Calculated properties

Task: estimate the rev-vdW-DF2 result for the reaction Ru(C6H6)(chd)* → Ru(cyclo[CH2CHCHCHCHCH])(C6H6)* + H* on Ru(10-15) precovered with 5.9 CO per nm² (1.69 nm² cell, chd: 1,3-cyclohexadiene) (remark: this method missed its lab check on clean surfaces' barriers; the clean surface's value is doubtful).
Answer: energy of the transition state less that on the clean surface, both relative to the gas 0.22 eV

Task: estimate the RPBE//rev-vdW-DF2 result for CH3CH2OH* → CH3CHOH* + H* on Mo(110) precovered with 2.9 (CH3)3CN/nm² (cell cross-section 1.75 nm^2) (remark: the clean surface's cell may differ in width).
Answer: energy of the transition state less that on the clean surface, both relative to the gas 0.98 eV

Task: estimate the rev-vdW-DF2 result for the reaction Rh(MeCp)(chd)* → Rh(MeCp)* + chd* on Rh(111) precovered with 1.3 (MeCp) per nm² (1.57 nm² cell, chd: 1,3-cyclohexadiene) (remark: this method missed its lab check on clean surfaces' barriers; the barrier may be too high, as the path starts above the reactants' lowest state; the saddle is mainly another motion than the bond's breaking; the clean surface's value is doubtful).
Answer: energy of the transition state less that on the clean surface, both relative to the gas 0.74 eV

Task: estimate the RPBE//rev-vdW-DF2 result for the reaction Ir(EtCp)(cod)* → Ir(cyclo[CCH2CH2CHCHCH2CH2CH])(EtCp)* + H* on Ir(211) precovered with 1.1 (EtCp) per nm² (1.82 nm² cell, cod: 1,5-cyclooctadiene) (remark: the barrier may be far too high, as the path may not begin at the reactant's lowest pose; the layer rearranges into a higher form than its reference, and a lower one may exist; the search may have missed a lower arrangement of the layer; the clean surface was searched harder than the layer).
Answer: energy of the transition state less that on the clean surface, both relative to the gas 2.20 eV